KNiAsF6 [P3] | r2SCAN+U | per-atom electron population of the occupied K(3p) states 6.0 | K 3p-band center vs. VBM (occupied states) -10.81 eV | per-atom electron population of the occupied Ni(3d) states 8.1 | Ni 3d-band center vs. VBM (occupied states) -2.29 eV | per-atom electron population of the occupied As(4s) states 1.7 | As 4s-band center vs. VBM (occupied states) -7.17 eV
intermetallic LaRh<sub>2</sub>GaSn [P4/nmm] | DFT-r2SCAN | per-atom electron population of the occupied Sn(5p) states 2.6 | DOS-weighted average of E − E<sub>F</sub> over occupied Sn 5p states -3.10 eV